According to r²SCAN+rVV10, KP (P212121) has a K RMS displacement per axis at 0 K of 0.067 Å and a P RMS displacement per axis at 0 K of 0.057 Å. According to DD-RSH-CAM, the v_O defect in Ba2ZnSi2O7 (C2/c) (site 8f at 0.2 0.16 0.76) (remark: further charges may be stable) has an ε(2+/0) − Ev of 4.53 eV and an Ec − ε(2+/0) of 3.55 eV. According to r²SCAN with spin–orbit coupling, TiCu4In (F-43m) has an anisotropy constant K of 0.014 MJ/m³ and an E_MCA of 0.0073 meV per magnetic atom. According to r²SCAN shifted to the HSE06 gap, CaAg6F12 (P-1) has a refractive index n for 589 nm light polarised at 24° to the c axis of 1.31, an index of refraction at 16° to the b-axis for a wavelength of 589 nm of 1.65 and a refractive index at 589 nm in a direction 20° from the a axis of 1.29. At the HSE06 with spin–orbit coupling level, CaAl2Si2-type BaCd2As2 (P-3m1) shows an intrinsic a-axis conductivity normalised by the relaxation time τ at 600 K of 0.00073 ×10¹⁸ per Ω m s, an intrinsic a-axis conductivity normalised by the relaxation time τ at 900 K of 0.028 ×10¹⁸ per Ω m s, a σcc/τ at zero doping and T = 600 K of 0.00018 ×10¹⁸ per Ω m s and a σcc/τ at zero doping and T = 900 K of 0.0070 ×10¹⁸ per Ω m s. At the r2SCAN level, the 193Ir nuclear gamma resonance (NGR) spectrum of WIr2Zn2 (Cmmm) shows a quadrupolar splitting for Ir of 2.02 mm/s, an electric field gradient Vzz at Ir of 12.9 ×10²¹ V/m² and an EFG asymmetry parameter η at the Ir site of 0.30. According to r²SCAN with spin–orbit coupling, positive charge carriers (holes) in Cd5TeS4 (R3m) (remark: The undoped crystal's own electrons and holes change the coefficient by 10 μV/K or more up to 10¹⁹ per cm³ at 300 K, up to 10¹⁹ at 600 K and up to 10²⁰ at 900 K, and the second set's often at heavier doping and lower temperature too. Those values, of which some even have their sign reversed, hang on the gap, and on giving electrons and holes the same relaxation time. r2SCAN can close a real gap. HSE06 gives these bands a gap of 0.31 eV) has a S at carrier concentration 1e+18 cm⁻³ and T = 300 K of 3 uV/K. At the HSE06 level, a nearest-neighbor Al_Ge–H_i pair in alpha-quartz GeO2 (P3_121) shows a pair binding energy (positive means attraction) for Fermi level at the host's own trapped hole's level of -0.05 eV and a pair binding energy (positive means attraction) for Fermi level in the middle of the gap of 1.28 eV. At the r2SCAN level, ScPtGe (Pnma) shows an electric field gradient Vzz at Pt of 14.8 ×10²¹ V/m² and an EFG asymmetry parameter η at the Pt site of 0.06. According to r²SCAN+U, CuIr2O6 (P321) has an unsigned on-site spin magnetic moment (Ir, w/ SOC) of 0.25 μB. According to r²SCAN with spin–orbit coupling, MnRh14Cu (P4/mmm) has an orbital magnetic moment of manganese with spins along c of 0.022 μB and a local orbital moment on Mn for spin quantisation along the a axis of 0.030 μB. At the r²SCAN with HSE06 band edges level, the Cl_O defect in CuNb3O8 (P2_1/c) (site 4e at 0.15 0.07 0.45, in the growth that favours it most) (remark: further charges may be stable) shows a formation energy (EF = Eg/2) of 2.29 eV. At the r2SCAN level, SrIr2Al2 (I4/mmm) shows an electric field gradient Vzz at Ir of -7.65 ×10²¹ V/m² and an EFG asymmetry parameter η at the Ir site of 0.00. According to r²SCAN with spin–orbit coupling, Mn2FeSe4 (C2/m) has a Mn orbital moment for magnetization along the b axis of 0.022 μB, a Fe orbital moment for magnetization along the b axis of 0.075 μB, a Mn orbital magnetic moment (spin quantization axis along [2 0 −1]) of 0.022 μB and a Fe orbital magnetic moment (spin quantization axis along [2 0 −1]) of 0.087 μB. According to r2SCAN, the 193Ir nuclear gamma resonance (NGR) spectrum of SrYIr4 (F-43m) has a quadrupolar splitting for Ir of -3.25 mm/s, an electric field gradient Vzz at Ir of -21.1 ×10²¹ V/m² and an EFG asymmetry parameter η at the Ir site of 0.00. At the HSE06 with spin–orbit coupling level, CB electrons in 27R-SiC shows a S at carrier concentration 1e+18 cm⁻³ and T = 300 K of -485 uV/K, a S at carrier concentration 1e+19 cm⁻³ and T = 300 K of -290 uV/K, a S at carrier concentration 1e+20 cm⁻³ and T = 300 K of -112 uV/K and a S at carrier concentration 1e+21 cm⁻³ and T = 300 K of -30 uV/K.